Calculated properties

Q: What does DD-PBE0 on HSE06 geometries give for the tantalum-zirconium pair (Ta_Hf–Zr_Hf) in m-HfO2 (charge 0, spin 1/2, about C1 symmetry, nucleus: Hf with 7 O at 2.04 to 2.25 Å, 3.42 Å from the atom with the most spin) (remark: hardly checked against measurements for such a metal; the isotropic part lacks core polarization)?
A: The isotropic ¹⁷⁷Hf hyperfine coupling a is 24.2 MHz and the axial ¹⁷⁷Hf hyperfine coupling b (A∥ = a + 2b) is -0.49 MHz.